Q: What does r2SCAN+rVV10//rev-vdW-DF2 give for SiClN(C(CH3)(NCH3))(CH3) adsorbed on Ru/Si-terminated CsCl-type RuSi(110) (remark: the same calculation in rev-vdW-DF2 missed its lab check)?
A: The formation energy with respect to gaseous CH4, NH3, SiH4, HCl and H2 is 1.84 eV.

Task: estimate the HSE06 (relaxed in HSE06) result for self-trapped holes (a peroxide at charge +2) in amorphous Ga-Zn oxide (Ga:Zn = 5:1) (on atoms within a few Å of an O site at the top of the valence band, originally bonded to Ga at 1.81 Å, Zn at 1.88 Å, Zn at 1.96 Å, Fermi level at the conduction band minimum, against the perfect film) (remark: a learned potential made the glass; not checked against measurements, and a related check on crystals missed; one site in one model).
Answer: formation energy of the defect in the +2 charge state 5.53 eV and formation energy of the defect in the +1 charge state 2.64 eV

Q: What does RPBE//rev-vdW-DF2 give for Cu(CH3)* on Cu(111) (remark: the same calculation in rev-vdW-DF2 missed its lab check)?
A: The formation energy referenced to solid Cu and gas-phase CH4 and H2 is 1.57 eV.

Task: estimate the HISS result for interstitial oxygen in amorphous indium gallium zinc oxide (In:Ga:Zn = 1:4:1) (site geometry at q = 0: peroxide, O(1)–Ga 1.95, 2.09 Å, O(2)–Ga 1.92, 1.96 Å, EF = EC, ½O2 reference) (remark: a learned potential made the glass; not checked against measurements, and a related check on crystals missed; a single hole may be bound too weakly; one site in one model).
Answer: formation energy of the defect in the -1 charge state -0.65 eV

Task: estimate the RPBE//rev-vdW-DF2 result for CNH adsorbed on Al/Co-terminated CoAl(110) (remark: the same calculation in rev-vdW-DF2 missed its lab check).
Answer: formation energy relative to CH4(g), NH3(g) and H2(g) 2.01 eV

Q: What does RPBE//rev-vdW-DF2 give for Si2 on Si-terminated TaSi2(10-12) (remark: the same calculation in rev-vdW-DF2 missed its lab check; the surface itself rearranges)?
A: The formation energy with SiH4(g) and H2(g) as reference states is -0.45 eV.

Task: estimate the optB88-vdW//rev-vdW-DF2 result for Ti(CH3)F3 on Al-terminated Al3Ti(110) (remark: the same calculation in rev-vdW-DF2 missed its lab check).
Answer: ΔEf [Ti(s), CH4(g), HF(g), H2(g) reference] -6.15 eV

Q: What does DFT-HSE06 give for O at an interstitial site in amorphous In-Zn oxide (In:Zn = 1:1 at. ratio) (peroxide configuration when the defect charge is 0, one O coordinated by Zn (2.12 Å) and In (2.19 Å), the other by three In (2.25, 2.34, 2.55 Å), Fermi energy at the conduction band edge, referenced to ½O2) (remark: a learned potential made the glass; not checked against measurements, and a related check on crystals missed; one site in one model; includes a lasting rearrangement of the glass)?
A: The formation energy of the defect in the -2 charge state is -0.09 eV.

Q: What does rev-vdW-DF2 give for oxygen adatom on oxygen-precovered ruthenium (0001) (9.8 × 10¹⁴ preadsorbed atoms/cm²) (1.02 nm² surface supercell) (remark: this method missed its lab check on clean surfaces)?
A: The formation energy with H2O(g) and H2(g) as reference states is 0.31 eV and the adsorption energy difference from the bare surface (positive if weaker) is 0.95 eV.

Task: estimate the HISS result for a vacant O site near the interface of the HfO2/SiO2 stack on the (001) face of Si (0.1 Å into the amorphous HfO2 from interface 2, the first interface of SiO2 with HfO2, at a site bonded to 2 Hf + 1 Si, Fermi level at the VBM of Si, against O2 molecules) (remark: one site in one model; a nearby site is lower; a lower state of another sort isn't counted; not converged with the cell's size; not checked against measurements).
Answer: formation energy, charge state 0 6.01 eV

Q: What does rev-vdW-DF2 give for NH2 adsorbed on (CH3)3CN-precovered Mo(110) with 2.9 (CH3)3CN per nm² (1.75 nm² surface supercell) (remark: this method missed its lab check on clean surfaces)?
A: The formation energy with NH3(g) and H2(g) as reference states is -1.05 eV.

Q: What does HISS give for interstitial O in amorphous In2O3 (at a site where it rests at charge 0 as a peroxide ion, with O bonded to In at 2.24 Å, In at 2.37 Å, In at 2.47 Å, and O bonded to In at 2.28 Å, In at 2.29 Å, In at 2.31 Å, Fermi level at the conduction band minimum, against ½O2) (remark: a learned potential made the glass; not checked against measurements, and a related check on crystals missed; one site in one model)?
A: The formation energy of the defect in the 0 charge state is 0.51 eV and the formation energy of the defect in the -2 charge state is -1.14 eV.